Simulation summary

LiZnGe$_{2}$N$_{4}$ in I-4; r2SCAN+rVV10; transport spin polarization (negative if minority spins dominate) -100 %; rms electron velocity at the Fermi level 1.89 10⁵ m/s; min. plasma freq. over all directions 1.59 eV; product of bulk resistivity and electron mean free path 43.0 10⁻¹⁶ Ω m²; (ρλ)_min (best transport axis) 41.8 10⁻¹⁶ Ω m²; resistivity times electron mean free path along the axis where the product is largest 43.6 10⁻¹⁶ Ω m²
HgSn4 in P6/mmm; r²SCAN; transport spin polarization (negative if minority spins dominate) 0.00 %; min. plasma freq. over all directions 8.02 eV; highest Drude plasma frequency along any direction 8.79 eV; product of bulk resistivity and electron mean free path 9.5 10⁻¹⁶ Ω m²; (ρλ)_min (best transport axis) 9.1 10⁻¹⁶ Ω m²; resistivity times electron mean free path along the axis where the product is largest 10.4 10⁻¹⁶ Ω m²
YPt in Cmcm; r²SCAN; transport spin polarization (negative if minority spins dominate) 0.00 %; min. plasma freq. over all directions 3.84 eV; highest Drude plasma frequency along any direction 5.95 eV; product of bulk resistivity and electron mean free path 11.7 10⁻¹⁶ Ω m²; (ρλ)_min (best transport axis) 8.7 10⁻¹⁶ Ω m²; resistivity times electron mean free path along the axis where the product is largest 20.5 10⁻¹⁶ Ω m²
ThSn$_{2}$N in P4/nmm; r2SCAN+rVV10; transport spin polarization (negative if minority spins dominate) 0.00 %; rms electron velocity at the Fermi level 12.23 10⁵ m/s; min. plasma freq. over all directions 0.83 eV; product of bulk resistivity and electron mean free path 17.2 10⁻¹⁶ Ω m²; (ρλ)_min (best transport axis) 11.6 10⁻¹⁶ Ω m²; resistivity times electron mean free path along the axis where the product is largest 697.7 10⁻¹⁶ Ω m²
TiHg2 in P-3m1; r²SCAN; transport spin polarization (negative if minority spins dominate) 0.00 %; min. plasma freq. over all directions 3.32 eV; highest Drude plasma frequency along any direction 5.03 eV; product of bulk resistivity and electron mean free path 12.3 10⁻¹⁶ Ω m²; (ρλ)_min (best transport axis) 7.7 10⁻¹⁶ Ω m²; resistivity times electron mean free path along the axis where the product is largest 17.6 10⁻¹⁶ Ω m²
Cu$_{3}$Sn$_{4}$ in R-3m; r²SCAN; transport spin polarization (negative if minority spins dominate) 0.00 %; min. plasma freq. over all directions 7.00 eV; highest Drude plasma frequency along any direction 7.48 eV; product of bulk resistivity and electron mean free path 10.7 10⁻¹⁶ Ω m²; (ρλ)_min (best transport axis) 10.2 10⁻¹⁶ Ω m²; resistivity times electron mean free path along the axis where the product is largest 11.7 10⁻¹⁶ Ω m²
Ba4Pd in I4/mmm; r2SCAN+rVV10; transport spin polarization (negative if minority spins dominate) 0.00 %; rms electron velocity at the Fermi level 3.75 10⁵ m/s; min. plasma freq. over all directions 1.83 eV; product of bulk resistivity and electron mean free path 47.3 10⁻¹⁶ Ω m²; (ρλ)_min (best transport axis) 33.6 10⁻¹⁶ Ω m²; resistivity times electron mean free path along the axis where the product is largest 59.4 10⁻¹⁶ Ω m²
Li7CN2 in P4/mmm; r²SCAN; transport spin polarization (negative if minority spins dominate) -67 %; min. plasma freq. over all directions 1.27 eV; highest Drude plasma frequency along any direction 2.94 eV; product of bulk resistivity and electron mean free path 42.2 10⁻¹⁶ Ω m²; (ρλ)_min (best transport axis) 32.2 10⁻¹⁶ Ω m²; resistivity times electron mean free path along the axis where the product is largest 111.9 10⁻¹⁶ Ω m²
YSn in Cmcm; r²SCAN; transport spin polarization (negative if minority spins dominate) 0.00 %; min. plasma freq. over all directions 2.20 eV; highest Drude plasma frequency along any direction 5.20 eV; product of bulk resistivity and electron mean free path 20.1 10⁻¹⁶ Ω m²; (ρλ)_min (best transport axis) 9.8 10⁻¹⁶ Ω m²; resistivity times electron mean free path along the axis where the product is largest 51.4 10⁻¹⁶ Ω m²
B2 CuBe; r2SCAN+rVV10; transport spin polarization (negative if minority spins dominate) 0.00 %; rms electron velocity at the Fermi level 12.16 10⁵ m/s; min. plasma freq. over all directions 9.75 eV; product of bulk resistivity and electron mean free path 6.3 10⁻¹⁶ Ω m²; (ρλ)_min (best transport axis) 6.3 10⁻¹⁶ Ω m²; resistivity times electron mean free path along the axis where the product is largest 6.3 10⁻¹⁶ Ω m²
Y$_{4}$ON$_{3}$ in Pm-3m; r²SCAN; transport spin polarization (negative if minority spins dominate) 0.00 %; min. plasma freq. over all directions 4.43 eV; highest Drude plasma frequency along any direction 4.43 eV; product of bulk resistivity and electron mean free path 21.2 10⁻¹⁶ Ω m²; (ρλ)_min (best transport axis) 21.2 10⁻¹⁶ Ω m²; resistivity times electron mean free path along the axis where the product is largest 21.2 10⁻¹⁶ Ω m²
YPdSi2 in Cmcm; r2SCAN+rVV10; transport spin polarization (negative if minority spins dominate) 0.00 %; rms electron velocity at the Fermi level 4.95 10⁵ m/s; min. plasma freq. over all directions 3.86 eV; product of bulk resistivity and electron mean free path 16.2 10⁻¹⁶ Ω m²; (ρλ)_min (best transport axis) 15.2 10⁻¹⁶ Ω m²; resistivity times electron mean free path along the axis where the product is largest 16.9 10⁻¹⁶ Ω m²
Ho$_{6}$Ni$_{2}$Ga in Immm; r²SCAN; transport spin polarization (negative if minority spins dominate) 0.00 %; min. plasma freq. over all directions 1.61 eV; highest Drude plasma frequency along any direction 2.06 eV; product of bulk resistivity and electron mean free path 31.0 10⁻¹⁶ Ω m²; (ρλ)_min (best transport axis) 24.8 10⁻¹⁶ Ω m²; resistivity times electron mean free path along the axis where the product is largest 39.7 10⁻¹⁶ Ω m²
ordered Rb$_{0.5}$K$_{0.5}$BiO$_{3}$ in Fm-3m; r²SCAN; transport spin polarization (negative if minority spins dominate) 0.00 %; min. plasma freq. over all directions 2.45 eV; highest Drude plasma frequency along any direction 2.45 eV; product of bulk resistivity and electron mean free path 33.3 10⁻¹⁶ Ω m²; (ρλ)_min (best transport axis) 33.3 10⁻¹⁶ Ω m²; resistivity times electron mean free path along the axis where the product is largest 33.3 10⁻¹⁶ Ω m²
Ga5Sb2 in R-3m; r²SCAN; transport spin polarization (negative if minority spins dominate) 0.00 %; min. plasma freq. over all directions 6.89 eV; highest Drude plasma frequency along any direction 7.16 eV; product of bulk resistivity and electron mean free path 10.8 10⁻¹⁶ Ω m²; (ρλ)_min (best transport axis) 10.3 10⁻¹⁶ Ω m²; resistivity times electron mean free path along the axis where the product is largest 12.2 10⁻¹⁶ Ω m²
Ti$_{4}$C$_{3}$ in C2/m; r²SCAN; transport spin polarization (negative if minority spins dominate) 0.00 %; min. plasma freq. over all directions 2.42 eV; highest Drude plasma frequency along any direction 4.38 eV; product of bulk resistivity and electron mean free path 15.9 10⁻¹⁶ Ω m²; (ρλ)_min (best transport axis) 10.9 10⁻¹⁶ Ω m²; resistivity times electron mean free path along the axis where the product is largest 29.8 10⁻¹⁶ Ω m²
Ti$_{6}$Sb$_{2}$N in P-3m1; r²SCAN; transport spin polarization (negative if minority spins dominate) 0.00 %; min. plasma freq. over all directions 2.41 eV; highest Drude plasma frequency along any direction 2.53 eV; product of bulk resistivity and electron mean free path 16.8 10⁻¹⁶ Ω m²; (ρλ)_min (best transport axis) 16.8 10⁻¹⁶ Ω m²; resistivity times electron mean free path along the axis where the product is largest 16.8 10⁻¹⁶ Ω m²
BaScSi in P4/nmm; r2SCAN+rVV10; transport spin polarization (negative if minority spins dominate) 21 %; rms electron velocity at the Fermi level 3.36 10⁵ m/s; min. plasma freq. over all directions 2.04 eV; product of bulk resistivity and electron mean free path 38.8 10⁻¹⁶ Ω m²; (ρλ)_min (best transport axis) 38.6 10⁻¹⁶ Ω m²; resistivity times electron mean free path along the axis where the product is largest 39.0 10⁻¹⁶ Ω m²
full-Heusler Ni$_{2}$ZrGa; r²SCAN; transport spin polarization (negative if minority spins dominate) 0.00 %; min. plasma freq. over all directions 4.27 eV; highest Drude plasma frequency along any direction 4.27 eV; product of bulk resistivity and electron mean free path 9.9 10⁻¹⁶ Ω m²; (ρλ)_min (best transport axis) 9.9 10⁻¹⁶ Ω m²; resistivity times electron mean free path along the axis where the product is largest 9.9 10⁻¹⁶ Ω m²
VCoB$_{3}$ in Cmcm; r²SCAN; transport spin polarization (negative if minority spins dominate) 0.00 %; min. plasma freq. over all directions 2.70 eV; highest Drude plasma frequency along any direction 4.11 eV; product of bulk resistivity and electron mean free path 13.8 10⁻¹⁶ Ω m²; (ρλ)_min (best transport axis) 10.6 10⁻¹⁶ Ω m²; resistivity times electron mean free path along the axis where the product is largest 29.4 10⁻¹⁶ Ω m²
Os$_{4}$AlSi$_{3}$ in R3; r²SCAN; transport spin polarization (negative if minority spins dominate) 0.00 %; min. plasma freq. over all directions 2.54 eV; highest Drude plasma frequency along any direction 2.56 eV; product of bulk resistivity and electron mean free path 22.4 10⁻¹⁶ Ω m²; (ρλ)_min (best transport axis) 22.3 10⁻¹⁶ Ω m²; resistivity times electron mean free path along the axis where the product is largest 22.5 10⁻¹⁶ Ω m²
Cs2YBi in Cmcm; r²SCAN; transport spin polarization (negative if minority spins dominate) -3 %; min. plasma freq. over all directions 0.70 eV; highest Drude plasma frequency along any direction 2.81 eV; product of bulk resistivity and electron mean free path 38.4 10⁻¹⁶ Ω m²; (ρλ)_min (best transport axis) 24.9 10⁻¹⁶ Ω m²; resistivity times electron mean free path along the axis where the product is largest 335.9 10⁻¹⁶ Ω m²
YIr in Cmcm; r²SCAN; transport spin polarization (negative if minority spins dominate) 0.00 %; min. plasma freq. over all directions 1.53 eV; highest Drude plasma frequency along any direction 2.70 eV; product of bulk resistivity and electron mean free path 52.1 10⁻¹⁶ Ω m²; (ρλ)_min (best transport axis) 31.7 10⁻¹⁶ Ω m²; resistivity times electron mean free path along the axis where the product is largest 83.0 10⁻¹⁶ Ω m²
Zr4O5N in P-42m; r²SCAN; transport spin polarization (negative if minority spins dominate) 0.00 %; min. plasma freq. over all directions 1.85 eV; highest Drude plasma frequency along any direction 3.39 eV; product of bulk resistivity and electron mean free path 23.5 10⁻¹⁶ Ω m²; (ρλ)_min (best transport axis) 18.4 10⁻¹⁶ Ω m²; resistivity times electron mean free path along the axis where the product is largest 52.9 10⁻¹⁶ Ω m²
Ba$_{2}$HfTaO$_{6}$ in Fm-3m; r2SCAN+rVV10; transport spin polarization (negative if minority spins dominate) 0.00 %; rms electron velocity at the Fermi level 5.76 10⁵ m/s; min. plasma freq. over all directions 3.62 eV; product of bulk resistivity and electron mean free path 21.6 10⁻¹⁶ Ω m²; (ρλ)_min (best transport axis) 21.6 10⁻¹⁶ Ω m²; resistivity times electron mean free path along the axis where the product is largest 21.6 10⁻¹⁶ Ω m²
Y$_{2}$ZnS in Cmcm; r²SCAN; transport spin polarization (negative if minority spins dominate) 0.00 %; min. plasma freq. over all directions 2.42 eV; highest Drude plasma frequency along any direction 3.77 eV; product of bulk resistivity and electron mean free path 19.7 10⁻¹⁶ Ω m²; (ρλ)_min (best transport axis) 15.9 10⁻¹⁶ Ω m²; resistivity times electron mean free path along the axis where the product is largest 30.2 10⁻¹⁶ Ω m²
PdAu3H in P4/nmm; r²SCAN; transport spin polarization (negative if minority spins dominate) 0.00 %; min. plasma freq. over all directions 6.79 eV; highest Drude plasma frequency along any direction 7.14 eV; product of bulk resistivity and electron mean free path 11.2 10⁻¹⁶ Ω m²; (ρλ)_min (best transport axis) 10.8 10⁻¹⁶ Ω m²; resistivity times electron mean free path along the axis where the product is largest 12.1 10⁻¹⁶ Ω m²
TlIn$_{2}$Pb in P4/mmm; r2SCAN+rVV10; transport spin polarization (negative if minority spins dominate) 0.00 %; rms electron velocity at the Fermi level 13.21 10⁵ m/s; min. plasma freq. over all directions 8.17 eV; product of bulk resistivity and electron mean free path 10.1 10⁻¹⁶ Ω m²; (ρλ)_min (best transport axis) 9.8 10⁻¹⁶ Ω m²; resistivity times electron mean free path along the axis where the product is largest 10.2 10⁻¹⁶ Ω m²
NaSrCl$_{4}$ in I4$_{1}$/amd; r²SCAN; transport spin polarization (negative if minority spins dominate) 0.00 %; min. plasma freq. over all directions 0.07 eV; highest Drude plasma frequency along any direction 3.21 eV; product of bulk resistivity and electron mean free path 80.1 10⁻¹⁶ Ω m²; (ρλ)_min (best transport axis) 26.8 10⁻¹⁶ Ω m²; rms electron velocity at the Fermi level 4.79 10⁵ m/s
YReC$_{2}$ in P6$_{3}$/mmc; r²SCAN; transport spin polarization (negative if minority spins dominate) 0.00 %; min. plasma freq. over all directions 0.30 eV; highest Drude plasma frequency along any direction 3.22 eV; product of bulk resistivity and electron mean free path 45.8 10⁻¹⁶ Ω m²; (ρλ)_min (best transport axis) 30.7 10⁻¹⁶ Ω m²; rms electron velocity at the Fermi level 6.31 10⁵ m/s
Mo$_{2}$O in I4$_{1}$/amd; r²SCAN; transport spin polarization (negative if minority spins dominate) 0.00 %; min. plasma freq. over all directions 3.86 eV; highest Drude plasma frequency along any direction 5.25 eV; product of bulk resistivity and electron mean free path 9.8 10⁻¹⁶ Ω m²; (ρλ)_min (best transport axis) 8.6 10⁻¹⁶ Ω m²; resistivity times electron mean free path along the axis where the product is largest 13.6 10⁻¹⁶ Ω m²
V2TcFe in Fm-3m; r²SCAN; transport spin polarization (negative if minority spins dominate) -1 %; min. plasma freq. over all directions 5.19 eV; highest Drude plasma frequency along any direction 5.19 eV; product of bulk resistivity and electron mean free path 7.9 10⁻¹⁶ Ω m²; (ρλ)_min (best transport axis) 7.9 10⁻¹⁶ Ω m²; resistivity times electron mean free path along the axis where the product is largest 7.9 10⁻¹⁶ Ω m²